Calculated properties

At the r2SCAN level, Ti8AlC4 in I4/m shows an E_form of -0.74 eV atom⁻¹.

At the r2SCAN+U level, rhombohedral LaNiO₃ shows an E_form of -2.48 eV atom⁻¹.

According to r2SCAN+rVV10, InTaS₂ (indium tantalum sulfide) in No. 194 has an E_form of -0.98 eV atom⁻¹.

According to r2SCAN+rVV10, Fr2PdCl6 in Fm-3m has an E_form of -1.50 eV atom⁻¹.

According to r2SCAN, gunningite (ZnSO₄·H₂O) has an E_form of -1.43 eV atom⁻¹. In experiments on it, the formation enthalpy is -310.6 kcal/mol for ZnSO4(H2O) (298 K).

According to r2SCAN+U, CuNiCoF₆ (copper nickel cobalt fluoride) in No. 15 has an E_form of -2.12 eV atom⁻¹.

According to r2SCAN, BaBiO(BO₃) in No. 62 has an E_form of -2.40 eV atom⁻¹.

According to r2SCAN, ScGaO₃ (scandium gallium oxide) in No. 194 has an E_form of -2.96 eV atom⁻¹.